{"formula": "θ-Al₂O₃", "case": "oxygen divacancy (V_O–V_O), charge -1, spin 1/2, on the O site with 3 Al at a mean 1.83 Å and the O site with 3 Al at a mean 1.79 Å, about C1 symmetry, nucleus: O with 3 Al at 1.79 to 1.87 Å, 4.2 Å from the atom with the most spin", "xc": "HSE06", "local p-channel spin population (PAW-sphere projection) [electrons]": 0.012}
{"formula": "monoclinic HfO2", "sg": "P21/c", "case": "In on Hf's site next to Ti on Hf's site, charge 0, spin 1/2, about C1 symmetry, nucleus: O with 1 Ti at 1.89 Å and 2 Hf at 2.15 to 2.19 Å, 2.59 Å from the atom with the most spin", "xc": "HSE06", "remark": "a lower, rearranged state exists", "local p-channel spin population (PAW-sphere projection) [electrons]": 0.068}
{"formula": "HfZrO4", "sg": "Pc", "case": "La on Hf's site next to La on Zr's site, polar orthorhombic phase, Hf and Zr in alternate (001) planes, charge -1, spin 1/2, about C1 symmetry, nucleus: O with 2 Hf at 2.07 to 2.11 Å and 1 Zr at 2.16 Å, 2.68 Å from the atom with the most spin", "xc": "HSE06", "remark": "this charge is never the stable one; the defect's images may have set the spin's place", "local p-channel spin population (PAW-sphere projection) [electrons]": 0.031}
{"formula": "wurtzite AlN", "sg": "P63mc", "case": "Hf on Al's site next to Hf on Al's site, charge +1, spin 1/2, about Cs symmetry, nucleus: N with 3 Al at 1.88 to 1.89 Å and 1 Hf at 2.08 Å, 2.08 Å from the atom with the most spin, mean of 2 alike", "xc": "HSE06", "local p-channel spin population (PAW-sphere projection) [electrons]": 0.015}